antipolar o-HfO₂ (100) film (Pbca, freestanding, 4 cation layers thick), indices based on a 10.0 × 5.2 × 5.0 Å unit cell, bare surfaces / r²SCAN+rVV10 (remark: not checked against measurements; it may have no barrier to the lower form; only metastable) / d_1,2 (cation layers numbered from the surface, mean of both surfaces) 2.245 angstrom / d_2,3 (cation layers numbered from the surface, mean of both surfaces) 2.698 angstrom
antipolar o-ZrO₂ (001) film (Pbca, freestanding, 6 cation layers thick), clean surfaces, biaxial strain ε = +1.5%, indices of the 10.1 × 5.3 × 5.1 Å bulk cell / r²SCAN+rVV10 (remark: not checked against measurements) / d_1,2 (cation layers numbered from the surface, mean of both surfaces) 2.533 angstrom / d_2,3 (cation layers numbered from the surface, mean of both surfaces) 2.538 angstrom / d_3,4 (cation layers numbered from the surface, mean of both surfaces) 2.549 angstrom